At the HSEsol level, Mn substituting for Cr in Ta3Nb2CrC6 (P3m1) (1 in 4) shows a DOS near E_F (about ±0.4 eV) of 0.251 states/eV per atom, a degree of spin polarisation around E_F of -5.69 %, a total magnetization of the cell of 10.23 Bohr magnetons and a largest atomic spin magnetic moment of 3.218 Bohr magnetons.

At the PBEsol level, monoclinic Cu₈Al₃ (C2/m) shows a DOS near E_F (about ±0.4 eV) of 0.276 states/eV per atom.